Within r²SCAN, ZnLi6O4 (space group No. 137) is found to have a strongest infrared line of 462 cm-1, a strongest infrared line's intensity of 1455 km/mol, a total infrared intensity of 4989 km/mol and a highest polar longitudinal frequency of 741 cm-1.
Within r²SCAN, Cu2Y2Te (space group No. 187) is found to have a phonon-limited resistivity at 300 K of 46.0 μΩ cm.
Within HSE06+SOC, free carriers (electrons) in ordered Mg0.5Hg0.5Se (space group No. 31) is found to have a highest power factor over relaxation time (300 K) of 1.5 ×10¹⁰ W/(m K² s), a highest power factor over relaxation time (600 K) of 4.0 ×10¹⁰ W/(m K² s) and a highest power factor over relaxation time (900 K) of 7.2 ×10¹⁰ W/(m K² s).
BiGa3(BO3)4 (space group R32) (at 600 K) was studied in r²SCAN, where its frequency below which heat is carried (50%) equals 75 cm-1 and its frequency below which heat is carried (90%) equals 257 cm-1.
PtSe2F (space group P-1) (at 300 K) was studied in r²SCAN+rVV10, where its median free path (heat carriers) equals 28 nm, its median speed (heat carriers) equals 2.1 km/s and its median lifetime (heat carriers) equals 12 ps.
Within r²SCAN+SOC, Ag2Y2TeSe3 (space group No. 8) is found to have a undoped Seebeck coefficient (best conducting, 600 K) of -241 μV/K, a undoped Seebeck coefficient (best conducting, 900 K) of -232 μV/K, a undoped Seebeck coefficient (second, 600 K) of -54 μV/K, a undoped Seebeck coefficient (second, 900 K) of -31 μV/K, a undoped Seebeck coefficient (third, 600 K) of 481 μV/K and a undoped Seebeck coefficient (third, 900 K) of 365 μV/K.
Free carriers (electrons) in double perovskite ReBa2NaO6 was studied in HSE06+SOC, where its Seebeck coefficient at 600 K (doping 1e+18 per cm³) equals -691 μV/K, its Seebeck coefficient at 600 K (doping 1e+19 per cm³) equals -493 μV/K, its Seebeck coefficient at 600 K (doping 1e+20 per cm³) equals -297 μV/K and its Seebeck coefficient at 600 K (doping 1e+21 per cm³) equals -120 μV/K.
TbIrSi3 (space group I4mm) was studied in HSE, where its undoped conductivity over relaxation time (a, 300 K) equals 410 ×10¹⁸ per Ω m s, its undoped conductivity over relaxation time (a, 600 K) equals 410 ×10¹⁸ per Ω m s, its undoped conductivity over relaxation time (a, 900 K) equals 410 ×10¹⁸ per Ω m s, its undoped conductivity over relaxation time (c, 300 K) equals 400 ×10¹⁸ per Ω m s, its undoped conductivity over relaxation time (c, 600 K) equals 400 ×10¹⁸ per Ω m s and its undoped conductivity over relaxation time (c, 900 K) equals 400 ×10¹⁸ per Ω m s.
Within r²SCAN+SOC, Mo3Se4S2 (space group No. 156) (remark: The undoped crystal's own electrons and holes change the coefficient by 10 μV/K or more up to 10¹⁸ per cm³ at 600 K and up to 10¹⁹ at 900 K, and the second set's often at heavier doping and lower temperature too. Those values, of which some even have their sign reversed, hang on the gap, and on giving electrons and holes the same relaxation time. r2SCAN usually makes a gap too narrow. HSE06 gives these bands a gap of 0.83 eV) is found to have a undoped conductivity over relaxation time (300 K) of 7.7e-05 ×10¹⁸ per Ω m s, a undoped conductivity over relaxation time (600 K) of 0.033 ×10¹⁸ per Ω m s and a undoped conductivity over relaxation time (900 K) of 0.31 ×10¹⁸ per Ω m s.
Within HSE06+SOC, holes in AuCdCsS2 (space group No. 67) is found to have a highest power factor over relaxation time (300 K) of 12 ×10¹⁰ W/(m K² s), a highest power factor over relaxation time (600 K) of 26 ×10¹⁰ W/(m K² s) and a highest power factor over relaxation time (900 K) of 36 ×10¹⁰ W/(m K² s).
Within r²SCAN+U and HSE06, VAlZnO4 (space group No. 74) is found to have an electronic permittivity of 3.80, an ionic permittivity of 6.08, a refractive index of 1.95, a birefringence of 0.124, a reflectance below the gap of 0.104 and an electronic polarisability of 8.11 Å³ per formula unit.
Within HSE, TaCo2Sr3O9 (space group No. 5) is found to have an electronic permittivity of 7.91, a refractive index of 2.81, a birefringence of 1.081, a reflectance below the gap of 0.226 and an electronic polarisability of 30.2 Å³ per formula unit.
Sr3BiAs (space group Pmmn) was studied in HSE06+SOC, where its undoped carriers of each sign (600 K) equals 5.3e+15 per cm³ and its undoped carriers of each sign (900 K) equals 2.8e+17 per cm³.
Au2PdO4 (space group No. 130) was studied in r²SCAN (remark: may be too low, without LO-TO splitting), where its highest phonon frequency equals 649 cm-1.
Within r²SCAN+U, FeNi2BiO6 (space group No. 146) (temp. 600 K) is found to have a cubic forces at classical thermal displacements percent of harmonic of 22, a four phonon percent of heat carrying phonons scattering of 6 and a tunnelling percent of conductivity of 8.
Within r²SCAN, Ga3Ba3N5 (space group No. 15) is found to have a highest polar longitudinal frequency of 682 cm-1.